Sr₃La₂Pt₄Zn₂ in P3̄m1 | r²SCAN+rVV10 | free-carrier plasma energy without interband screening: 2.81 eV | lowest unscreened intraband plasma energy over electric-field directions: 2.17 eV | lowest plasmon frequency: 10.70 eV | localised surface plasmon Q factor (−ε1/ε2) for 633 nm light: 0.33 | total solar absorptance of an opaque surface: 44 % | visible transmittance T_vis at a film thickness of 10 nm: 39 %
Sc₆RhAs₂ in P6̄2m | r2SCAN | free-carrier plasma energy without interband screening: 2.03 eV | lowest unscreened intraband plasma energy over electric-field directions: 1.33 eV | lowest plasmon frequency: 15.38 eV | localised surface plasmon Q factor (−ε1/ε2) for 633 nm light: 0.05 | total solar absorptance of an opaque surface: 50 % | visible transmittance T_vis at a film thickness of 10 nm: 43 %
MgCu₆Al₆ in Immm | r2SCAN | free-carrier plasma energy without interband screening: 5.30 eV | lowest unscreened intraband plasma energy over electric-field directions: 5.05 eV | lowest plasmon frequency: 15.74 eV | localised surface plasmon Q factor (−ε1/ε2) for 633 nm light: 0.25 | total solar absorptance of an opaque surface: 29 % | visible transmittance T_vis at a film thickness of 10 nm: 15 %
CaY2Zn6 in P6/mmm | r2SCAN | free-carrier plasma energy without interband screening: 4.37 eV | lowest unscreened intraband plasma energy over electric-field directions: 3.34 eV | lowest plasmon frequency: 7.42 eV | localised surface plasmon Q factor (−ε1/ε2) for 633 nm light: 1.1 | total solar absorptance of an opaque surface: 33 % | visible transmittance T_vis at a film thickness of 10 nm: 45 %
MnRhPtGa in I4̄m2 | r2SCAN | free-carrier plasma energy without interband screening: 3.39 eV | lowest unscreened intraband plasma energy over electric-field directions: 2.88 eV | lowest plasmon frequency: 16.66 eV | total solar absorptance of an opaque surface: 42 % | visible transmittance T_vis at a film thickness of 10 nm: 16 % | hyperbolic window width: 0.00 eV
MgVRuRh in F4̄3m | r2SCAN | free-carrier plasma energy without interband screening: 1.62 eV | lowest plasmon frequency: 8.90 eV | total solar absorptance of an opaque surface: 37 % | visible transmittance T_vis at a film thickness of 10 nm: 10 % | ⟨ε2^inter⟩ (800–2500 nm): 45
Y₃ScAl₄ in P4/mmm | r2SCAN | free-carrier plasma energy without interband screening: 3.36 eV | lowest unscreened intraband plasma energy over electric-field directions: 2.71 eV | lowest plasmon frequency: 13.84 eV | localised surface plasmon Q factor (−ε1/ε2) for 633 nm light: 0.03 | total solar absorptance of an opaque surface: 42 % | visible transmittance T_vis at a film thickness of 10 nm: 17 %
TiVB₄ in Immm | r2SCAN | free-carrier plasma energy without interband screening: 5.45 eV | lowest unscreened intraband plasma energy over electric-field directions: 4.91 eV | lowest plasmon frequency: 11.47 eV | localised surface plasmon Q factor (−ε1/ε2) for 633 nm light: 0.00 | total solar absorptance of an opaque surface: 41 % | visible transmittance T_vis at a film thickness of 10 nm: 22 %